PBE0-D3(BJ)//ωB97X-D3(BJ) predicts that gaseous SiFI2 (name: fluorodiiodosilyl radical) has an adiabatic IP of 7.64 eV. scalar-relativistic r2SCAN predicts that a pair of neutral Al and Pt atoms in vacuum (collision treated classically, repulsive wall only, lowest state found, as a function of relative translational energy) (remark: not checked against measurements) has a transport cross section at 100 eV of 3.87 Å², a transport cross section at 300 eV of 2.41 Å², a transport cross section at 1000 eV of 1.26 Å² and a transport cross section at 3000 eV of 0.637 Å².